compound; space group; system; method; volume [A^3/atom]
C2MoSi; P3m1; +4.5% biaxial strain in the (11-20) plane; PBEsol; 12.1
MgMnGa2As2; Pnma; -; PBE; 18.4
ordered MoS0.5Te1.5; P3m1; -1% biaxial strain in the (0001) plane; rev-vdW-DF2; 22.9
CGeNbSn; Pmm2; -; PBE; 20.0
indium gallium scandium nitride In4GaSc3N8; P3m1; -; r²SCAN; 14.7
Mo3S6Se2W; Pm; -; PBE+D3(BJ); 18.0
ordered HfSe0.5Te1.5; P3m1; at 6 GPa; PBE+D3(BJ); 24.7
gold tungsten sulfide Au2WS4; P-42m; -3% uniaxial strain along [110]; PET-OMat-S+D3(BJ) (machine-learned potential); 24.0